Relaxed structures from a DFT study of P at the coincidence interface of Ir(111) with Al-terminated α-Al2O3(0001)

They can include metastable forms and reference structures, such as a clean host or a free molecule. Learned potentials proposed many of the starting structures, and made any amorphous part.

A periodic cell (Al32Ir71O48P), relaxed in r2SCAN with the first 28 atoms held:
152
Lattice="8.1561 4.7089 0 -8.1561 4.7089 0 0 0 22.6307" pbc="T T T"
O 1.307 0.859 19.34
O 2.683 3.057 19.34
O -2.771 3.213 19.34
O 0.092 3.15 19.34
O 5.385 3.213 19.34
O -1.395 5.411 19.34
O 6.761 5.411 19.34
O -3.987 5.504 19.34
O 4.17 5.504 19.34
O 1.307 5.568 19.34
O 2.683 7.766 19.34
O 0.092 7.859 19.34
Al -1.358 2.355 19.855
Al -5.436 4.71 19.855
Al 2.72 4.71 19.855
Al -1.358 7.064 19.855
Ir 1.306 0.819 21.893
Ir 2.718 3.076 21.893
Ir -2.772 3.174 21.893
Ir 0.058 3.17 21.893
Ir 5.384 3.174 21.893
Ir -1.36 5.43 21.893
Ir 6.796 5.43 21.893
Ir -4.02 5.525 21.893
Ir 1.306 5.528 21.893
Ir 4.136 5.525 21.893
Ir 2.718 7.785 21.893
Ir 0.058 7.879 21.893
Ir -1.359 2.355 1.439
Ir -5.438 4.713 1.439
Ir 2.72 4.713 1.445
Ir -1.358 7.065 1.438
Ir -4.079 2.357 1.473
Ir 1.362 2.355 1.479
Ir 4.078 2.354 1.473
Ir -2.717 4.712 1.484
Ir 0.001 4.709 1.472
Ir 5.439 4.711 1.477
Ir 8.152 4.709 1.482
Ir 1.359 7.065 1.477
Ir -2.72 1.574 3.658
Ir 0.004 1.574 3.661
Ir 2.723 1.572 3.667
Ir -6.794 3.928 3.659
Ir -4.079 3.931 3.661
Ir -1.359 3.927 3.659
Ir 1.364 3.926 3.662
Ir 4.077 3.925 3.663
Ir 6.792 3.922 3.668
Ir -2.718 6.282 3.666
Ir 0.001 6.279 3.658
Ir 2.72 6.281 3.663
Ir -1.355 0.794 5.905
Ir 1.358 0.788 5.897
Ir -2.727 3.145 5.909
Ir 2.72 3.145 5.912
Ir 5.444 3.148 5.888
Ir -0.019 3.152 5.869
Ir -4.077 5.498 5.912
Ir -1.358 5.503 5.909
Ir 1.36 5.492 5.912
Ir 4.082 5.493 5.911
Ir 0.008 7.85 5.907
Ir 2.717 7.832 5.875
Ir -4.082 2.365 8.125
Ir -1.358 2.372 8.075
Ir 1.363 2.369 8.082
Ir -5.428 4.715 8.092
Ir -2.711 4.726 8.11
Ir 0.007 4.707 8.123
Ir 2.73 4.711 8.124
Ir 5.446 4.712 8.085
Ir -1.358 7.072 8.094
Ir 1.37 7.062 8.088
Ir -0.005 9.412 8.111
Ir -4.072 7.064 8.18
P 2.408 1.445 10.02
Ir -2.676 1.569 10.313
Ir -0.03 1.607 10.294
Ir -6.749 3.918 10.317
Ir -1.386 3.889 10.293
Ir 6.766 3.909 10.294
Ir -4.052 4.009 10.326
Ir 4.129 4.028 10.32
Ir -2.634 6.256 10.324
Ir 0.019 6.342 10.322
Ir 2.658 6.263 10.307
Ir 1.498 3.818 10.355
Al 4.034 2.337 12.291
Al -4.08 2.356 12.341
Al -0.008 4.703 12.325
Al 8.147 4.713 12.354
O 1.426 3.848 12.797
O -4.047 4.022 12.818
O 4.109 4.003 12.809
O -2.676 6.21 12.806
O 2.624 6.271 12.84
O 0.032 6.364 12.828
O 1.416 8.566 12.84
O 2.634 1.574 12.908
O 0.04 1.656 12.857
O -1.451 3.916 12.857
O 6.7 3.917 12.855
O 5.491 6.209 12.852
Al 2.719 4.707 13.738
Al -1.37 7.061 13.739
Al -1.356 2.355 13.758
Al -5.438 4.72 13.756
Al 1.371 2.345 14.019
Al -2.722 4.71 14.008
Al 5.435 4.707 14.009
Al 1.357 7.066 14.009
O -1.367 0.893 15
O -2.624 3.091 14.994
O -0.085 3.082 14.994
O -5.44 3.245 14.987
O 2.71 3.26 14.997
O -6.702 5.437 15.012
O -4.16 5.423 15.006
O 1.45 5.441 14.978
O 3.986 5.432 14.984
O -1.369 5.605 14.983
O -2.629 7.795 14.986
O -0.094 7.786 14.989
Al -0.002 4.71 15.847
Al -4.081 7.06 15.847
Al 4.078 7.061 15.849
Al -0.002 9.414 15.855
Al -1.359 2.353 16.338
Al -5.438 4.707 16.338
Al 2.718 4.706 16.331
Al -1.361 7.063 16.331
O 0.006 1.461 17.192
O 2.811 1.631 17.187
O -4.073 3.812 17.19
O 4.086 3.816 17.186
O -1.269 3.985 17.185
O 1.261 3.974 17.187
O 6.888 3.983 17.186
O 0.006 6.169 17.183
O -2.815 6.328 17.188
O 2.809 6.337 17.183
O 5.339 6.326 17.187
O 1.262 8.678 17.191
Al 1.36 2.355 18.174
Al -2.719 4.71 18.173
Al 5.438 4.708 18.173
Al 1.36 7.063 18.173
Al 0.002 0.001 18.437
Al -4.078 2.355 18.436
Al 4.079 2.355 18.435
Al 0.001 4.709 18.435

A periodic cell (Al32Ir71O48P), relaxed in r2SCAN with the first 28 atoms held:
152
Lattice="8.1561 4.7089 0 -8.1561 4.7089 0 0 0 22.6307" pbc="T T T"
O 1.307 0.859 19.34
O 2.683 3.057 19.34
O -2.771 3.213 19.34
O 0.092 3.15 19.34
O 5.385 3.213 19.34
O -1.395 5.411 19.34
O 6.761 5.411 19.34
O -3.987 5.504 19.34
O 4.17 5.504 19.34
O 1.307 5.568 19.34
O 2.683 7.766 19.34
O 0.092 7.859 19.34
Al -1.358 2.355 19.855
Al -5.436 4.71 19.855
Al 2.72 4.71 19.855
Al -1.358 7.064 19.855
Ir 1.306 0.819 21.893
Ir 2.718 3.076 21.893
Ir -2.772 3.174 21.893
Ir 0.058 3.17 21.893
Ir 5.384 3.174 21.893
Ir -1.36 5.43 21.893
Ir 6.796 5.43 21.893
Ir -4.02 5.525 21.893
Ir 1.306 5.528 21.893
Ir 4.136 5.525 21.893
Ir 2.718 7.785 21.893
Ir 0.058 7.879 21.893
Ir -1.357 2.354 1.426
Ir -5.435 4.706 1.428
Ir 2.72 4.708 1.433
Ir -1.358 7.063 1.427
Ir -4.074 2.353 1.487
Ir 1.36 2.354 1.466
Ir -8.153 4.707 1.474
Ir -2.717 4.71 1.472
Ir 0.001 4.711 1.486
Ir 5.437 4.708 1.466
Ir -4.078 7.061 1.486
Ir 1.363 7.063 1.467
Ir 0 1.569 3.647
Ir -6.794 3.925 3.648
Ir -1.355 8.632 3.647
Ir -2.716 1.57 3.652
Ir -4.074 3.928 3.658
Ir -1.359 3.92 3.656
Ir 1.363 3.917 3.653
Ir 4.082 3.929 3.657
Ir -5.434 6.277 3.651
Ir -2.709 6.281 3.653
Ir 0.002 6.277 3.652
Ir 2.719 6.275 3.657
Ir -1.346 0.779 5.853
Ir -5.444 3.144 5.893
Ir -2.713 3.138 5.907
Ir 0.008 3.119 5.894
Ir 2.725 3.138 5.902
Ir -6.789 5.484 5.867
Ir -4.065 5.499 5.891
Ir -1.353 5.491 5.902
Ir 1.364 5.484 5.891
Ir 4.084 5.493 5.907
Ir 0.014 7.85 5.869
Ir -2.694 7.853 5.895
Ir -5.435 4.717 8.042
Ir 1.354 7.063 8.042
Ir -1.338 2.328 8.067
Ir 1.349 2.31 8.054
Ir -4.077 2.358 8.128
Ir 4.082 2.374 8.121
Ir -2.72 4.718 8.082
Ir -0.011 4.7 8.119
Ir 2.716 4.71 8.083
Ir 5.482 4.708 8.063
Ir -1.324 7.093 8.057
P -0.233 0.152 8.618
Ir -6.802 3.928 10.195
Ir 2.661 1.552 10.267
Ir -1.428 3.928 10.305
Ir 1.382 3.92 10.288
Ir -4.098 3.979 10.279
Ir 4.048 3.984 10.304
Ir -2.706 6.262 10.29
Ir -0.009 6.34 10.272
Ir 2.658 6.274 10.28
Ir 5.444 6.272 10.319
Ir -0.019 1.657 10.364
Ir 6.712 3.903 10.355
Al -4.097 2.368 12.349
Al 4.063 2.352 12.343
Al -0.002 4.72 12.342
Al 0.02 9.404 12.369
O -1.456 3.916 12.836
O 4.108 4.012 12.84
O -2.671 6.211 12.848
O 5.482 6.212 12.839
O 2.62 1.561 12.864
O 0.035 1.651 12.858
O 1.406 3.852 12.854
O 6.704 3.917 12.861
O -4.05 4.017 12.857
O 2.617 6.272 12.853
O 0.031 6.367 12.857
O 1.405 8.558 12.918
Al -1.365 2.358 13.75
Al -5.441 4.713 13.772
Al 2.713 4.713 13.752
Al -1.365 7.064 13.76
Al 1.357 2.357 14.025
Al -2.725 4.713 14.015
Al 5.432 4.711 14.016
Al 1.355 7.069 14.033
O -1.37 0.896 14.998
O -2.623 3.092 14.996
O -0.096 3.084 14.999
O -5.441 3.249 15.02
O 2.712 3.253 15.001
O -4.169 5.437 15.007
O 1.454 5.447 15.005
O 3.985 5.437 14.996
O -6.7 5.455 15.021
O -1.371 5.601 14.999
O -2.628 7.802 15
O -0.101 7.785 15.017
Al -0.003 0.003 15.857
Al -4.077 2.356 15.856
Al 4.076 2.357 15.855
Al -0.004 4.711 15.854
Al -1.36 2.357 16.336
Al -5.438 4.709 16.346
Al 2.717 4.71 16.338
Al -1.36 7.066 16.341
O 0.003 1.463 17.194
O 2.811 1.632 17.196
O -4.069 3.817 17.197
O 4.084 3.818 17.192
O -1.269 3.985 17.191
O 1.261 3.973 17.192
O 6.885 3.987 17.194
O 0.005 6.17 17.194
O -2.816 6.33 17.193
O 2.81 6.338 17.195
O 5.34 6.329 17.19
O 1.26 8.683 17.197
Al 1.359 2.356 18.173
Al -2.718 4.71 18.173
Al 5.437 4.71 18.173
Al 1.36 7.064 18.174
Al 0 0.001 18.437
Al -4.078 2.356 18.437
Al 4.079 2.356 18.437
Al 0.001 4.709 18.436

A periodic cell (Al32Ir71O48P), relaxed in r2SCAN with the first 28 atoms held:
152
Lattice="8.1561 4.7089 0 -8.1561 4.7089 0 0 0 22.6307" pbc="T T T"
O 1.307 0.859 19.34
O 2.683 3.057 19.34
O -2.771 3.213 19.34
O 0.092 3.15 19.34
O 5.385 3.213 19.34
O -1.395 5.411 19.34
O 6.761 5.411 19.34
O -3.987 5.504 19.34
O 4.17 5.504 19.34
O 1.307 5.568 19.34
O 2.683 7.766 19.34
O 0.092 7.859 19.34
Al -1.358 2.355 19.855
Al -5.436 4.71 19.855
Al 2.72 4.71 19.855
Al -1.358 7.064 19.855
Ir 1.306 0.819 21.893
Ir 2.718 3.076 21.893
Ir -2.772 3.174 21.893
Ir 0.058 3.17 21.893
Ir 5.384 3.174 21.893
Ir -1.36 5.43 21.893
Ir 6.796 5.43 21.893
Ir -4.02 5.525 21.893
Ir 1.306 5.528 21.893
Ir 4.136 5.525 21.893
Ir 2.718 7.785 21.893
Ir 0.058 7.879 21.893
Ir -1.357 2.353 1.431
Ir -5.433 4.71 1.431
Ir 2.722 4.708 1.43
Ir -1.356 7.065 1.435
Ir 0.004 0.003 1.467
Ir -4.074 2.354 1.471
Ir 1.364 2.354 1.481
Ir -2.713 4.708 1.491
Ir 0.006 4.708 1.464
Ir 5.438 4.709 1.491
Ir -4.074 7.061 1.467
Ir 1.363 7.067 1.49
Ir -2.711 1.576 3.66
Ir 0.006 1.575 3.659
Ir -6.791 3.926 3.655
Ir -4.076 3.923 3.659
Ir -1.35 3.924 3.657
Ir 1.366 3.923 3.654
Ir 4.082 3.924 3.656
Ir -5.433 6.277 3.657
Ir -2.71 6.283 3.661
Ir 0.003 6.273 3.656
Ir 2.727 6.27 3.657
Ir -1.345 8.635 3.655
Ir -1.33 0.788 5.9
Ir -2.711 3.138 5.908
Ir 0.023 3.13 5.884
Ir 2.735 3.124 5.881
Ir -6.78 5.488 5.894
Ir -4.082 5.498 5.898
Ir -1.35 5.497 5.907
Ir 1.373 5.473 5.896
Ir 4.084 5.495 5.907
Ir 0.007 7.845 5.898
Ir 2.73 7.837 5.892
Ir -2.704 7.856 5.895
Ir -5.436 4.7 8.048
Ir -4.074 2.357 8.127
Ir -1.315 2.352 8.074
Ir 2.703 4.649 8.074
Ir -8.133 4.713 8.094
Ir -2.71 4.721 8.089
Ir 0.006 4.721 8.11
Ir 5.435 4.736 8.082
Ir -4.049 7.065 8.088
Ir -1.361 7.088 8.09
Ir 1.356 7.06 8.074
P 1.148 2.655 8.469
Ir 2.662 1.577 10.166
Ir -2.685 1.56 10.304
Ir -0.015 1.632 10.293
Ir -6.748 3.93 10.264
Ir -1.427 3.91 10.313
Ir 6.734 3.915 10.299
Ir -4.084 4.005 10.283
Ir 4.079 3.988 10.288
Ir -2.664 6.265 10.301
Ir 2.67 6.285 10.297
Ir 0.001 6.377 10.313
Ir 1.417 3.947 10.371
Al 4.032 2.343 12.315
Al -4.093 2.372 12.338
Al -8.144 4.709 12.345
Al -0.025 4.719 12.357
O -1.472 3.914 12.842
O 1.401 3.863 12.843
O 6.7 3.925 12.831
O 4.103 4.002 12.836
O -2.685 6.216 12.827
O 5.481 6.213 12.831
O 2.618 6.272 12.841
O 0.022 6.38 12.827
O 2.613 1.574 12.907
O 0.031 1.653 12.855
O -4.056 4.022 12.85
O 1.412 8.562 12.871
Al -1.369 2.354 13.75
Al 2.714 4.713 13.749
Al -1.378 7.073 13.74
Al -5.447 4.719 13.769
Al 1.354 2.354 14.029
Al -2.734 4.715 14.014
Al 5.426 4.711 14.001
Al 1.353 7.071 14.018
O -1.376 0.895 14.993
O -2.628 3.092 14.994
O -0.1 3.086 14.995
O -5.448 3.249 15.005
O 2.703 3.262 15.008
O -6.708 5.447 15.021
O -4.17 5.433 15.012
O 3.981 5.439 14.989
O 1.446 5.451 14.99
O -1.372 5.606 14.983
O -2.63 7.803 14.988
O -0.104 7.791 14.994
Al -4.082 2.356 15.852
Al 4.072 2.359 15.85
Al -0.007 4.714 15.851
Al 8.146 4.71 15.854
Al -1.364 2.357 16.335
Al -5.443 4.71 16.345
Al 2.715 4.71 16.336
Al -1.364 7.067 16.331
O 0 1.464 17.192
O 2.808 1.633 17.194
O -4.074 3.816 17.194
O 4.084 3.818 17.19
O -1.272 3.988 17.187
O 1.257 3.976 17.189
O 6.884 3.986 17.188
O 0.002 6.172 17.186
O -2.816 6.331 17.188
O 2.808 6.338 17.189
O 5.337 6.329 17.188
O 1.257 8.68 17.195
Al 1.358 2.356 18.173
Al -2.72 4.711 18.173
Al 5.437 4.71 18.173
Al 1.358 7.063 18.173
Al 0 0.001 18.437
Al -4.078 2.355 18.436
Al 4.078 2.356 18.436
Al 0 4.71 18.436

A periodic cell (Al32Ir71O48P), relaxed in r2SCAN with the first 28 atoms held:
152
Lattice="8.1561 4.7089 0 -8.1561 4.7089 0 0 0 22.6307" pbc="T T T"
O 1.307 0.859 19.34
O 2.683 3.057 19.34
O -2.771 3.213 19.34
O 0.092 3.15 19.34
O 5.385 3.213 19.34
O -1.395 5.411 19.34
O 6.761 5.411 19.34
O -3.987 5.504 19.34
O 4.17 5.504 19.34
O 1.307 5.568 19.34
O 2.683 7.766 19.34
O 0.092 7.859 19.34
Al -1.358 2.355 19.855
Al -5.436 4.71 19.855
Al 2.72 4.71 19.855
Al -1.358 7.064 19.855
Ir 1.306 0.819 21.893
Ir 2.718 3.076 21.893
Ir -2.772 3.174 21.893
Ir 0.058 3.17 21.893
Ir 5.384 3.174 21.893
Ir -1.36 5.43 21.893
Ir 6.796 5.43 21.893
Ir -4.02 5.525 21.893
Ir 1.306 5.528 21.893
Ir 4.136 5.525 21.893
Ir 2.718 7.785 21.893
Ir 0.058 7.879 21.893
Ir -1.364 2.354 1.444
Ir -0.003 0.004 1.466
Ir 1.356 2.354 1.47
Ir 4.076 2.356 1.471
Ir -5.437 4.707 1.455
Ir -2.721 4.709 1.469
Ir -0.005 4.71 1.465
Ir 2.712 4.708 1.454
Ir 5.432 4.711 1.47
Ir -1.363 7.068 1.454
Ir 1.357 7.065 1.474
Ir 4.075 7.061 1.467
Ir -0.006 1.575 3.657
Ir 2.713 1.575 3.66
Ir -4.084 3.926 3.655
Ir -1.363 3.922 3.654
Ir 1.353 3.926 3.655
Ir 4.075 3.924 3.659
Ir 6.792 3.924 3.654
Ir -2.724 6.271 3.656
Ir -0.003 6.276 3.657
Ir 2.712 6.282 3.661
Ir 5.434 6.279 3.657
Ir 1.348 8.637 3.654
Ir 1.331 0.79 5.9
Ir -2.732 3.127 5.88
Ir -0.02 3.132 5.877
Ir 2.711 3.138 5.91
Ir -4.083 5.496 5.907
Ir -1.371 5.473 5.897
Ir 1.353 5.497 5.91
Ir 4.083 5.501 5.9
Ir 6.781 5.49 5.89
Ir -2.728 7.839 5.894
Ir -0.006 7.847 5.899
Ir 2.705 7.853 5.896
Ir 5.44 4.705 8.048
Ir 1.312 2.351 8.072
Ir 4.079 2.357 8.125
Ir -2.704 4.649 8.069
Ir -5.435 4.736 8.083
Ir -0.011 4.713 8.109
Ir 2.714 4.719 8.096
Ir 8.133 4.718 8.097
Ir -1.352 7.061 8.078
Ir 1.361 7.087 8.086
Ir 4.056 7.067 8.088
P -1.132 2.627 8.502
Ir -2.662 1.578 10.174
Ir 0.03 1.636 10.314
Ir 2.687 1.562 10.302
Ir -6.733 3.914 10.301
Ir 1.429 3.91 10.316
Ir 6.746 3.93 10.266
Ir -4.073 3.991 10.286
Ir 4.091 4.009 10.287
Ir -2.67 6.284 10.298
Ir 2.663 6.268 10.3
Ir 0.005 6.378 10.309
Ir -1.417 3.955 10.371
Al -4.036 2.341 12.317
Al 4.093 2.366 12.338
Al -0.009 9.41 12.348
Al 0.025 4.719 12.356
O 0.045 1.65 12.849
O 2.64 1.562 12.835
O 1.435 3.85 12.84
O -1.435 3.92 12.846
O -4.028 3.999 12.841
O 4.128 4.017 12.845
O -2.655 6.206 12.846
O 2.647 6.275 12.831
O 0.046 6.378 12.837
O 1.422 8.566 12.835
O 6.706 3.916 12.867
O 5.5 6.208 12.902
Al -5.423 4.708 13.741
Al 2.735 4.716 13.749
Al -1.348 2.356 13.763
Al -1.353 7.067 13.757
Al 1.372 2.353 14.013
Al -2.712 4.709 14.015
Al 5.449 4.718 14.028
Al 1.374 7.07 14.008
O -1.351 0.898 15.016
O -2.607 3.102 15.01
O -0.077 3.085 14.994
O 2.722 3.249 14.993
O -5.434 3.25 14.992
O -6.689 5.444 14.992
O -4.162 5.437 14.992
O 1.463 5.448 14.986
O 3.989 5.434 15.008
O -1.355 5.604 14.993
O -2.615 7.8 15.005
O -0.079 7.79 14.997
Al -4.069 2.359 15.851
Al -8.145 4.71 15.854
Al 0.009 4.712 15.851
Al -4.072 7.064 15.852
Al -1.353 2.355 16.342
Al -5.431 4.71 16.332
Al 2.727 4.712 16.336
Al -1.354 7.066 16.339
O 0.015 1.464 17.193
O 2.814 1.631 17.188
O -4.069 3.817 17.19
O 4.088 3.816 17.192
O -1.261 3.986 17.191
O 1.268 3.976 17.188
O 6.893 3.984 17.193
O 0.012 6.171 17.189
O -2.812 6.327 17.19
O 2.812 6.341 17.189
O 5.344 6.329 17.193
O 1.268 8.684 17.189
Al 1.363 2.356 18.173
Al -2.715 4.71 18.173
Al 5.44 4.71 18.174
Al 1.362 7.065 18.173
Al 0.003 0.002 18.437
Al -4.077 2.355 18.436
Al 4.08 2.355 18.436
Al 0.002 4.71 18.436

A periodic cell (Al32Ir72O48P), relaxed in r2SCAN with the first 28 atoms held:
153
Lattice="8.1561 4.7089 0 -8.1561 4.7089 0 0 0 22.6307" pbc="T T T"
O 1.307 0.859 19.34
O 2.683 3.057 19.34
O -2.771 3.213 19.34
O 0.092 3.15 19.34
O 5.385 3.213 19.34
O -1.395 5.411 19.34
O 6.761 5.411 19.34
O -3.987 5.504 19.34
O 4.17 5.504 19.34
O 1.307 5.568 19.34
O 2.683 7.766 19.34
O 0.092 7.859 19.34
Al -1.358 2.355 19.855
Al -5.436 4.71 19.855
Al 2.72 4.71 19.855
Al -1.358 7.064 19.855
Ir 1.306 0.819 21.893
Ir 2.718 3.076 21.893
Ir -2.772 3.174 21.893
Ir 0.058 3.17 21.893
Ir 5.384 3.174 21.893
Ir -1.36 5.43 21.893
Ir 6.796 5.43 21.893
Ir -4.02 5.525 21.893
Ir 1.306 5.528 21.893
Ir 4.136 5.525 21.893
Ir 2.718 7.785 21.893
Ir 0.058 7.879 21.893
Ir -0.001 0 1.448
Ir -4.077 2.355 1.446
Ir -1.361 2.353 1.415
Ir 1.36 2.355 1.449
Ir -5.434 4.708 1.415
Ir 0.002 4.711 1.447
Ir 2.719 4.712 1.415
Ir -4.075 7.063 1.448
Ir -1.358 7.064 1.414
Ir -2.719 4.71 1.451
Ir 5.44 4.71 1.45
Ir 1.36 7.063 1.451
Ir -2.718 1.571 3.612
Ir 0.003 1.571 3.608
Ir 2.719 1.572 3.607
Ir -6.795 3.929 3.606
Ir -4.077 3.924 3.612
Ir -1.355 3.923 3.607
Ir 1.361 3.923 3.607
Ir 4.076 3.924 3.607
Ir -2.717 6.28 3.61
Ir 0 6.279 3.611
Ir 2.721 6.28 3.612
Ir -1.357 8.633 3.611
Ir -1.356 0.785 5.827
Ir -2.729 3.141 5.819
Ir -0.006 3.147 5.817
Ir 2.731 3.145 5.817
Ir 5.446 3.146 5.815
Ir -6.796 5.485 5.817
Ir -4.075 5.496 5.828
Ir -1.363 5.498 5.814
Ir 1.36 5.495 5.828
Ir 4.088 5.506 5.818
Ir 0.003 7.843 5.814
Ir 2.727 7.838 5.818
Ir -1.348 2.361 7.988
Ir 1.362 2.356 7.955
Ir 4.085 2.37 8.008
Ir -5.442 4.715 7.987
Ir -2.719 4.707 7.985
Ir -0.011 4.709 8.008
Ir 2.722 4.701 7.988
Ir 5.438 4.715 7.984
Ir -1.357 7.065 7.987
Ir 1.367 7.064 7.985
Ir 0.013 9.409 8.008
Ir -4.076 2.357 8.054
Ir -0.012 1.548 10.182
Ir -2.693 1.56 10.202
Ir -1.418 3.921 10.172
Ir 1.348 3.949 10.183
Ir -4.08 3.952 10.204
Ir 4.105 3.978 10.172
Ir -5.411 6.278 10.183
Ir -2.683 6.263 10.176
Ir -0.001 6.317 10.177
Ir 2.698 6.263 10.202
Ir -1.39 8.613 10.175
Ir 1.394 8.585 10.172
P 1.36 2.355 11.877
Al -4.077 2.355 12.329
Al -0.028 4.769 12.274
Al -4.011 7.06 12.274
Al -0.036 9.363 12.273
O -1.396 3.919 12.934
O 6.714 3.93 12.945
O -4.059 4.009 12.906
O 4.093 3.961 12.934
O -2.68 6.204 12.945
O 5.503 6.221 12.906
O 0.047 6.35 12.944
O 2.638 6.253 12.906
O 1.384 8.604 12.934
O 0.204 1.648 13.026
O 2.552 1.707 13.027
O 1.327 3.711 13.027
Al -1.379 2.378 13.824
Al -5.446 4.679 13.824
Al 2.751 4.717 13.824
Al -1.358 7.064 13.808
Al -2.718 4.714 14.046
Al 5.443 4.708 14.047
Al 1.357 7.062 14.046
Al 1.361 2.355 14.505
O -1.34 0.912 15.027
O -4.196 5.447 15.028
O 1.461 5.415 15.027
O -2.623 3.103 15.051
O -0.124 3.091 15.135
O -5.451 3.241 15.051
O 2.741 3.273 15.135
O -6.691 5.41 15.135
O 4 5.431 15.051
O -1.381 5.607 15.064
O -2.609 7.813 15.065
O -0.085 7.773 15.065
Al -4.077 2.355 15.876
Al -0.013 4.752 15.91
Al -4.033 7.056 15.91
Al -0.028 9.385 15.91
Al -1.373 2.363 16.404
Al -5.436 4.693 16.404
Al 2.734 4.718 16.404
Al -1.358 7.064 16.369
O 0.005 1.461 17.224
O 2.813 1.628 17.224
O -4.064 3.814 17.215
O 4.097 3.819 17.235
O -1.275 3.993 17.235
O 1.264 3.977 17.224
O 6.888 3.986 17.218
O 0.009 6.171 17.218
O -2.815 6.327 17.218
O 2.81 6.346 17.215
O 5.336 6.324 17.215
O 1.26 8.671 17.235
Al 1.361 2.355 18.204
Al -2.717 4.71 18.197
Al 5.439 4.709 18.197
Al 1.36 7.064 18.197
Al -4.077 2.355 18.453
Al 4.078 2.357 18.461
Al -8.153 4.709 18.461
Al 0 4.708 18.461

A periodic cell (Al32Ir72O48P), relaxed in r2SCAN with the first 28 atoms held:
153
Lattice="8.1561 4.7089 0 -8.1561 4.7089 0 0 0 22.6307" pbc="T T T"
O 1.307 0.859 19.34
O 2.683 3.057 19.34
O -2.771 3.213 19.34
O 0.092 3.15 19.34
O 5.385 3.213 19.34
O -1.395 5.411 19.34
O 6.761 5.411 19.34
O -3.987 5.504 19.34
O 4.17 5.504 19.34
O 1.307 5.568 19.34
O 2.683 7.766 19.34
O 0.092 7.859 19.34
Al -1.358 2.355 19.855
Al -5.436 4.71 19.855
Al 2.72 4.71 19.855
Al -1.358 7.064 19.855
Ir 1.306 0.819 21.893
Ir 2.718 3.076 21.893
Ir -2.772 3.174 21.893
Ir 0.058 3.17 21.893
Ir 5.384 3.174 21.893
Ir -1.36 5.43 21.893
Ir 6.796 5.43 21.893
Ir -4.02 5.525 21.893
Ir 1.306 5.528 21.893
Ir 4.136 5.525 21.893
Ir 2.718 7.785 21.893
Ir 0.058 7.879 21.893
Ir -1.358 2.333 1.407
Ir -5.438 4.688 1.407
Ir -2.718 4.688 1.447
Ir 0.002 4.687 1.441
Ir 2.721 4.688 1.406
Ir 5.436 4.686 1.45
Ir -4.076 7.041 1.441
Ir -1.358 7.04 1.406
Ir 1.359 7.041 1.448
Ir 4.077 7.04 1.444
Ir 0.002 9.396 1.443
Ir 1.362 2.33 1.45
Ir -0.002 1.538 3.602
Ir -4.077 3.89 3.6
Ir -1.356 3.889 3.601
Ir 1.36 3.892 3.599
Ir 4.078 3.89 3.603
Ir -5.432 6.244 3.604
Ir -2.717 6.246 3.602
Ir 0 6.242 3.603
Ir 2.719 6.244 3.603
Ir 5.44 6.249 3.6
Ir -1.357 8.6 3.599
Ir 1.358 8.601 3.601
Ir -2.728 3.107 5.806
Ir 0.011 3.11 5.808
Ir 2.735 3.103 5.804
Ir 6.801 5.446 5.801
Ir -6.796 5.454 5.816
Ir -4.081 5.464 5.811
Ir -1.355 5.452 5.82
Ir 1.364 5.456 5.807
Ir 4.076 5.454 5.816
Ir -2.724 7.79 5.805
Ir 0.003 7.795 5.803
Ir 2.711 7.814 5.799
Ir -1.358 2.305 7.935
Ir 5.455 4.641 7.943
Ir 1.364 2.322 7.968
Ir -2.701 4.649 7.99
Ir -5.438 4.663 7.97
Ir 0.005 4.654 8.023
Ir 2.717 4.655 7.978
Ir -4.076 7.004 8.038
Ir -1.361 7.003 7.984
Ir 1.362 7.004 7.983
Ir 4.062 7.038 7.975
Ir -0.01 9.332 7.972
Ir 0.071 1.42 10.09
Ir -4.097 3.901 10.15
Ir 5.353 6.153 10.079
Ir -1.35 3.843 10.226
Ir 4.085 3.849 10.178
Ir 1.408 3.852 10.176
Ir -5.451 6.2 10.188
Ir -2.705 6.185 10.212
Ir 0.005 6.233 10.195
Ir 2.688 6.186 10.175
Ir -1.393 8.511 10.157
Ir 1.394 8.522 10.169
P -1.376 2.097 11.664
Al -4.14 2.446 12.266
Al 0.035 9.357 12.269
Al 4.061 2.411 12.353
Al -0.024 4.749 12.357
O 2.6 1.622 12.922
O -2.552 1.742 12.9
O -0.211 1.701 12.891
O -6.736 3.893 12.927
O 1.377 3.872 12.937
O 4.157 4.062 12.935
O -2.689 6.256 12.918
O 2.659 6.318 12.915
O 0.046 6.392 12.915
O -4.016 4.02 12.973
O 6.733 4.003 12.958
O -1.371 3.986 13.161
Al -5.433 4.754 13.793
Al 2.73 4.759 13.772
Al -1.351 7.1 13.786
Al 1.421 2.436 14.134
Al -1.361 2.484 14.121
Al 5.456 4.695 14.132
Al -2.738 4.779 14.104
Al 1.365 7.1 14.061
O -6.731 5.501 15.022
O 4.022 5.491 15.028
O -1.391 0.938 15.113
O -5.457 3.296 15.066
O 2.745 3.304 15.062
O -4.188 5.477 15.065
O 1.478 5.477 15.05
O -1.368 5.654 15.086
O -2.609 7.822 15.07
O -0.086 7.816 15.053
O -0.027 3.082 15.159
O -2.63 3.159 15.177
Al 0.005 0.017 15.89
Al -4.104 2.39 15.904
Al 4.09 2.383 15.904
Al 0.016 4.762 15.9
Al -5.436 4.731 16.373
Al 2.724 4.732 16.369
Al -1.353 7.083 16.372
Al -1.367 2.369 16.53
O 2.805 1.651 17.215
O -4.084 3.834 17.239
O 4.088 3.834 17.219
O -6.894 3.994 17.214
O 1.275 3.998 17.232
O 6.891 3.998 17.223
O 0.014 6.188 17.224
O -2.817 6.344 17.226
O 2.813 6.356 17.214
O 0.015 1.467 17.251
O -1.262 4.013 17.252
O 5.328 6.33 17.258
Al 1.368 2.367 18.195
Al -2.724 4.724 18.196
Al 5.437 4.707 18.199
Al 1.362 7.074 18.184
Al -4.081 2.359 18.463
Al 4.078 2.359 18.454
Al -8.153 4.709 18.458
Al 0.006 4.718 18.461
